Computed values

crystal  symmetry  system  theory  remark  result
tetragonal AlCuSe4Zn2  I-42m, tetragonal  -  HSE06  -  maximum phonon frequency ω_max at Γ (HSE06, no NAC) 354 cm^-1; IR intensity of the strongest mode (HSE06) 619 km/mol per formula unit; HSE06 total integrated infrared absorption intensity per unit volume 9.30 km/mol per Å³; fraction of the total IR intensity in the strongest line (HSE06) 37 %; position of the strongest IR peak (HSE06) 354 cm^-1
SmMnSbO  P4/nmm  -  r2SCAN  -  bulk elastic modulus 69 GPa
tetragonal Co4Fe3Ga  P-4m2, tetragonal  -  r2SCAN  -  formation energy from the elements -0.08 eV/atom
cubic La2O3  -  -  an optimally tuned hybrid (PBE-based)  -  optimally tuned αSR 23.4 %; quadratic spread of the Wannier function used to tune the functional 1.48 Å²
tetragonal NiRh2Zn3  P4/mmm, tetragonal  -  r2SCAN  -  total magnetic moment per atom 0.00 μ_B/atom
tetragonal ordered HgTe0.2Se0.8  I-4, tetragonal  -  r2SCAN  -  ρ 7.84 g/cm3; E_compound − E_competing phases 8 meV atom⁻¹; crystal binding energy relative to isolated atoms 1.71 eV/atom; DOS(EF) 0.01 per eV per atom
monoclinic Cu2GeHgSTe3  Cm, monoclinic  -  Boltzmann equation in r²SCAN+rVV10  -  wave-like tunneling fraction of the lattice thermal conductivity at 300 K from r2SCAN with van der Waals corrections 3.99 %; average frequency-normalised phonon broadening at 300 K from r2SCAN including dispersion interactions 2.9 %
chalcopyrite ZnSiAs2  I-42d  -  HSE06  -  κL along the highest-κL direction (BTE, HSE06, 300 K) 21.18 W/(m K)
tetragonal Ba5BiGa2  I4/mcm, tetragonal  -  r2SCAN  the magnetic order is undecided  total magnetic moment per atom 0.28 μ_B/atom
hexagonal AsCu  P63/mmc, hexagonal  -  linear response in PBEsol  -  electron-phonon coupling constant λ 0.72
CNb2P MAX phase  -  -  r2SCAN  -  calculated electronic band gap 0.00 eV
MgSb2O6  P42/mnm  -  HSE06  -  total magnetic moment per atom 0.00 μ_B/atom
rock-salt NaCl  Fm-3m  carriers: electrons, per-atom: 0.1  PBEsol  -  superconducting Tc for n-type doping of 0.1 electrons/atom 2.9 K; anisotropic Tc at a doping of 0.1 electrons per atom 2.7 K; EPC constant λ for n-type doping of 0.1 electrons/atom 0.60; ω_log at an electron doping of 0.1 e/atom 11.1 meV
cubic CsN2V  Fd-3m, cubic  -  HSE06  -  calculated smallest direct band-gap energy Eg,dir 1.28 eV
BiTeBr  Pmmn  -  r²SCAN+rVV10  -  total magnetic moment per atom 0.00 μ_B/atom
rhombohedral ordered Hg0.5Zn0.5S  R3m, rhombohedral  -  r²SCAN+rVV10  -  largest eigenvalue of κ_lat (r2SCAN, phonon BTE, T = 300 K) 1.83 W/(m K)
cubic Be3Se4Zn(3 1 0) surface  P-43m, cubic  -  r2SCAN  -  surface formation energy 0.77 J/m^2
orthorhombic O4SnZr  Cmmm, orthorhombic  -  r2SCAN  -  maximum over directions of the r2SCAN lattice thermal conductivity (LTC) at 300 K 39.19 W/(m K)
stannite CdCu2S4Sn  -  -  HSE06  -  κL along the highest-κL direction (BTE, HSE06, 300 K) 6.75 W/(m K)
MgHfO3  R3c  (02-21) surface  r2SCAN  -  surface formation energy 1.99 J/m^2
cubic AgCdSb  F-43m, cubic  -  r²SCAN+rVV10  -  shear modulus 13 GPa; modulus of elasticity in tension 36 GPa
orthorhombic S3Sr  Aea2, orthorhombic  -  rev-vdW-DF2  -  formation energy from the elements -1.13 eV/atom
NaInSn2  P212121  temperature: 300, bands: hse06, carriers: electrons, doping: 19  r²SCAN's bands fitted to HSE06's (with spin-orbit coupling)  -  bandgap of the input band structure (HSE06 with SOC) 0.45 eV
monoclinic SbSc4Te4(2 0 1) surface  C2/m, monoclinic  -  r²SCAN+rVV10  -  work function 4.22 eV